Ba3CaZn2N2Sb2 (Pm, no. 6) / hybrid DFT (HSE06) / mean nearest-neighbour (NN) separation for calcium 2.350 Å / mean nearest-neighbour (NN) separation for barium 2.748 Å
Bi2Te2Se(001) (P2_1/m, no. 11), 11.9 Å thick film / DFT (PBEsol) / ionisation energy 4.14 eV
CuI3 (P-1) / DFT (r2SCAN) / a 6.545 Å / cell length b 7.054 Å / lattice constant c 7.095 Å
CrSeBr (P3m1), sheet, 1 layer / rVV10 / net spin moment 1.00 μB per atom